Simulation summary

Formula & Space group & Case & Functional & Remark & Result \\
\hline
cubic Ba$_{2}$ZrNbO$_{6}$ & #225 & neutral Zr antisite on the Ba site, 30 atoms/cell & DFT-PBE & - & D(E) averaged from about 0.4 eV below to about 0.4 eV above E$_{F}$ 0.293 states/eV per atom \\
tetragonal VTaC$_{2}$ & #123 & W at the vanadium position, x_W = 12.5% & DFT-r2SCAN & - & D(E) averaged from about 0.4 eV below to about 0.4 eV above E$_{F}$ 0.466 states/eV per atom \\
tetragonal SmMn$_{2}$Si$_{2}$ & #139 & - & DFT-r2SCAN & doubtful & D(E) averaged from about 0.4 eV below to about 0.4 eV above E$_{F}$ 1.060 states/eV per atom; electron spin polarization in an energy window around E$_{F}$ 28.50 % \\
Nb$_{2}$CAs MAX phase & #194 & N at the C position, substitution level 1/8 & DFT-r2SCAN & - & D(E) averaged from about 0.4 eV below to about 0.4 eV above E$_{F}$ 0.349 states/eV per atom \\